Computed values

When orthorhombic CrTbO₃ is calculated with r2SCAN+U, the theoretical density is 7.81 g/cc and the signed distance to the hull of all other phases (positive above) is -79 meV atom⁻¹.